First-principles data

| crystal | space group | case | theory | ΔHf (EF = E_VBM + Eg/2) [eV] |
|---|---|---|---|---|
| InAlN2 | Pmc2_1 | In-on-Al antisite defect (InAl), host decomposition products as atomic reservoirs | r2SCAN with HSE06 band edges | 0.28 |
| TeSe | P1 | H at an interstitial site (H_i), defect formation energy minimized over growth conditions | r2SCAN+rVV10 with HSE06 band edges | 1.42 |